the reaction N2* → 2 N* on Sc/Si-terminated ScSi(010) (axes c < a < b) by optB88-vdW//rev-vdW-DF2 (remark: the same calculation in rev-vdW-DF2 missed its lab check; an earlier saddle may be higher; no saddle was found on the path) => energy of the proposed path's top above the adsorbed reactant 0.15 eV, energy of the proposed path's top relative to the gas-phase reactant -0.67 eV
gas-phase dissociative electron attachment e⁻ + WF5(NHtBu) → WF4(NHtBu)⁻ + F by B2GP-PLYP-D3(BJ)//ωB97X-D3(BJ) (remark: not checked against measurements) => thermochemical threshold energy at 0 K 3.01 eV
gaseous Se2, name: diselenium by ωB97M-V//ωB97X-D3(BJ) => Se 4p share of the orbital emptied by vertical ionization 100 %, root-mean-square radius of the orbital emptied by vertical ionization 1.8 Å
wurtzite aluminium nitride, S replacing N (SN), charge state +1, free-carrier scattering neglected, defect concentration 1 × 10²⁰ cm⁻³, directionally averaged by HSE06 (partly with r2SCAN force constants) + T-matrix and Boltzmann transport (remark: the same calculation in r2SCAN missed its lab check on dopants that give free carriers; the defect's scattering is probably a little low) => lattice thermal conductivity at 300 K (free paths limited by boundaries to 20 nm) 29.2 W/(m K), lattice thermal conductivity at 300 K (free paths limited by boundaries to 100 nm) 62.4 W/(m K), lattice thermal conductivity at 300 K (free paths limited by boundaries to 1000 nm) 114 W/(m K)
gas-phase reaction cyclo[CH2CH2CH2CH2CH2CH2CH2CH2] → cyclo[CH2CH2CH2CH2CH2CH2CHCH] + H2 by optB88-vdW//PBE0-D3(BJ) (remark: not checked against measurements) => reaction enthalpy at 298 K 102.9 kJ/mol
the gas-phase reaction ZnMe(OtBu) → ZnMe + OtBu by a collision-limit estimate on PBE0-D3(BJ) (remark: not checked against measurements) => log10 of an upper bound on the high-pressure rate constant in s⁻¹ (200 °C) -20.9, log10 of an upper bound on the high-pressure rate constant in s⁻¹ (300 °C) -14.0, log10 of an upper bound on the high-pressure rate constant in s⁻¹ (400 °C) -9.2
amorphous In-Ga-Zn-O (In:Ga:Zn = 4:2:3), O atom (bonded to 2 In and 2 Zn; 3.04 Å from the defect) at an O vacancy holding one H (charge +1; as H on metal; the missing O was bonded to 3 In and 1 Zn; nearest metals In at 2.1 Å, In at 2.3 Å, Zn at 2.4 Å, In at 2.7 Å and Zn at 3.1 Å) by r²SCAN (remark: not checked against measurements; a learned potential made the glass; without the cell's charged background, about 0.2 eV higher per unit of positive charge; with the core hole its sign may differ) => initial-state O 1s binding-energy shift (relative to its element's mean in the defect-free film) -0.35 eV, initial-state O 1s binding-energy shift (relative to the same atom without the defect) 0.18 eV
the reaction CH3CH2CHC* → CH2CH2CHC* + H* on Ir(211) by rev-vdW-DF2 (remark: this method missed its lab check) => activation barrier from the adsorbed reactant 0.38 eV